Compound; Space group; Method; Result
ZnCd4MgTe6; P3m1, No. 156; DFT-PBEsol; "shear modulus (Hill average) 14.04 GPa; Young's modulus (Hill average) 37.82 GPa; elastic constant C11 60.17 GPa; elastic constant C12 33.08 GPa"
Cu4PdPt4; I4/mmm, No. 139; EAM (force field); "shear modulus (Hill average) 56.54 GPa; Young's modulus (Hill average) 155.0 GPa; elastic constant C11 292.1 GPa; elastic constant C12 118.8 GPa; elastic constant C13 179.6 GPa; elastic constant C33 265.2 GPa"
RhWV2; P4/mmm, No. 123; SevenNet-0 (machine-learned potential); "shear modulus (Hill average) 43.70 GPa; Young's modulus (Hill average) 123.0 GPa; elastic constant C11 250.9 GPa; elastic constant C12 198.7 GPa; elastic constant C13 200.3 GPa; elastic constant C33 285.1 GPa"
CdAlNi12Mn2; I4/mmm, No. 139; MACE-MPA-0 (machine-learned potential); "shear modulus (Hill average) 81.05 GPa; Young's modulus (Hill average) 209.8 GPa; highest zone-centre vibration of the computed cell 296.3 cm⁻¹; energy of mixing from MnNi6Cd and MnNi6Al in the P4/mmm structure 4.887 meV/atom; Poisson's ratio (Hill average) 0.294; longitudinal speed of sound in a polycrystal 5.755 km/s"
Ti4Co3Pd; R-3m; EAM (force field); "shear modulus (Hill average) 25.07 GPa; Young's modulus (Hill average) 70.78 GPa; elastic constant C11 212.8 GPa; elastic constant C12 107.5 GPa; elastic constant C13 80.52 GPa; elastic constant C33 239.2 GPa"
Au2CuAg5; Pmm2, No. 25; MACE-MPA-0 (machine-learned potential); "shear modulus (Hill average) 26.22 GPa; Young's modulus (Hill average) 72.02 GPa; highest zone-centre vibration of the computed cell 166.8 cm⁻¹; energy of mixing from Ag5Cu3 and Ag5Au3 in the Pmm2 structure -0.118 meV/atom; Poisson's ratio (Hill average) 0.373; longitudinal speed of sound in a polycrystal 3.297 km/s"
GaHg2CsTe4; I222, No. 23; PET-OMat-S (machine-learned potential); "shear modulus (Hill average) 5.04 GPa; Young's modulus (Hill average) 12.77 GPa; Poisson's ratio (Hill average) 0.266; longitudinal speed of sound in a polycrystal 1.701 km/s; transverse speed of sound in a polycrystal 0.960 km/s; elastic Debye temperature 91.26 K"
Ta2Ti3Nb4; Fmmm; PET-MAD-S 1.6 (machine-learned potential); "shear modulus (Hill average) 15.50 GPa; Young's modulus (Hill average) 44.58 GPa; highest zone-centre vibration of the computed cell 207.6 cm⁻¹; Poisson's ratio (Hill average) 0.438; longitudinal speed of sound in a polycrystal 3.931 km/s; transverse speed of sound in a polycrystal 1.307 km/s"
Pt2NiCo21; Immm, No. 71; SevenNet-l3i5 (machine-learned potential); "shear modulus (Hill average) 79.48 GPa; Young's modulus (Hill average) 205.8 GPa; highest zone-centre vibration of the computed cell 276.7 cm⁻¹; energy of mixing from Co7Pt and Co7Ni in the Fm-3m structure -3.444 meV/atom; Poisson's ratio (Hill average) 0.295; longitudinal speed of sound in a polycrystal 5.153 km/s"
La2GeBr2; C2/m; r²SCAN+D3(BJ); "shear modulus (Hill average) 15.26 GPa; Young's modulus (Hill average) 38.18 GPa; Poisson's ratio (Hill average) 0.251"
AlScSe2Te; Imm2, No. 44; SG4; "shear modulus (Hill average) 24.95 GPa; Young's modulus (Hill average) 63.60 GPa; Poisson's ratio (Hill average) 0.275; longitudinal speed of sound in a polycrystal 4.092 km/s; transverse speed of sound in a polycrystal 2.281 km/s; elastic Debye temperature 259.4 K"
Pt3Fe3V2; C222, No. 21; MACE-MPA-0 (machine-learned potential); "shear modulus (Hill average) 99.43 GPa; Young's modulus (Hill average) 255.0 GPa; highest zone-centre vibration of the computed cell 238.6 cm⁻¹; Poisson's ratio (Hill average) 0.282; longitudinal speed of sound in a polycrystal 5.020 km/s; transverse speed of sound in a polycrystal 2.765 km/s"
LaYO3; R-3; DFT-r2SCAN; "shear modulus (Hill average) 49.25 GPa; Young's modulus (Hill average) 130.7 GPa; elastic constant C11 231.4 GPa; elastic constant C12 124.8 GPa; elastic constant C13 84.01 GPa; elastic constant C33 140.6 GPa"
Pt2CoHf3Ge3; Amm2, No. 38; SevenNet-l3i5 (machine-learned potential); "shear modulus (Hill average) 54.29 GPa; Young's modulus (Hill average) 147.4 GPa; highest zone-centre vibration of the computed cell 272.2 cm⁻¹; energy of mixing from HfPtGe and HfCoGe in the P-62m structure -25.07 meV/atom; Poisson's ratio (Hill average) 0.358; longitudinal speed of sound in a polycrystal 4.264 km/s"
LiAgHgSnS3Te; P1; PET-OMAD-S+D3(BJ) (machine-learned potential); "shear modulus (Hill average) 14.26 GPa; Young's modulus (Hill average) 38.58 GPa; highest zone-centre vibration of the computed cell 422.5 cm⁻¹; energy of mixing from Ag2HgSnS3Te and Li2HgSnS3Te in the Cm structure -1.751 meV/atom; Poisson's ratio (Hill average) 0.353; longitudinal speed of sound in a polycrystal 3.311 km/s"
ordered Cd0.25Hg0.25Zn0.5S; I-4, No. 82; vdW-DF-cx; "shear modulus (Hill average) 21.16 GPa; Young's modulus (Hill average) 57.17 GPa; highest zone-centre vibration of the computed cell 316.6 cm⁻¹; energy of mixing from HgZnS2 and CdZnS2 in the I-42d structure -0.353 meV/atom; Poisson's ratio (Hill average) 0.351; longitudinal speed of sound in a polycrystal 4.196 km/s"